First-principles data

[DFT-PBEsol] CrRh3 in Pm-3m: volume per atom = 13.1 A^3/atom
[rVV10] MoTe4Ti in P-6m2, (0001) biaxial strain, ε = -1.2%: strain perpendicular to the (0001) plane = 0.966 %
[DFT-PBEsol] W3NbS7Se in P3m1: calculated bandgap energy = 0.00 eV
[DFT-PBE] Pr3Ni3Bi4 in I-43d: volume per atom = 24.3 A^3/atom
[DFT-PBEsol] Cu2NbO6Ta in R3, under 6 GPa: volume per atom = 10.7 A^3/atom
[DFT-PBEsol] Al2N2Sc3Ta3 in Amm2, uniaxial strain ε = +1% along [100]: length of lattice vector a = 8.699 Å, unit-cell edge length b = 3.215 Å, c-axis length = 10.99 Å, mass density = 8.206 g/cm³, mean nearest-neighbor separation = 2.291 Å, min. N–1NN distance = 2.144 Å
[Stillinger-Weber (force field)] SeTe2Zn3 in P3m1: bulk elastic modulus = 69 GPa
[HSE06@PBE] Ge2ZrHfO6 in Pmm2: calculated bandgap energy = 2.39 eV
[SevenNet-0 (machine-learned potential)] CuSbF4 in R-3m: lowest zone-centre optic mode frequency (negative when imaginary) = -131.3 cm-1
[DFT-PBE] Cd2SSe in P-4m2, -2.4% biaxial strain in the (001) plane: calculated smallest direct gap = 0.668 eV
[BLYP] CuFNSc in P3m1 (remark: doubtful): harmonic mean of the directional hole effective masses = 5.692 m_e
[PBE+D3(BJ)] FeS4Ta in P-6m2: magnetization M = 0.24 μB per atom
[DFT-PBE] Ti3Nb2C2N3 in R3m, +2.25% biaxial strain in the (0001) plane: density of states within about 0.2 eV of the Fermi energy = 0.401 states/eV per atom, elastic strain energy = 15.59 meV/atom, average in-plane stress (tensile positive) = 10.74 GPa
[DFT-PBE] MgO3Zn2 in Cmc21, (001) biaxial strain, ε = -1.5%: volume per atom = 12.1 A^3/atom
[DFT-PBE] PdNiGeSi in P21/m, +4.5% biaxial strain in the (001) plane, other dimensions held: density of states within about 0.2 eV of the Fermi energy = 0.382 states/eV per atom, elastic strain energy = 51.06 meV/atom, average in-plane stress (tensile positive) = 11.14 GPa
[DFT-PBE] Ti2SnMoS8 in C2/m (remark: doubtful: it includes the strain energy of another functional's geometry): formation energy from the elements = -0.83 eV per atom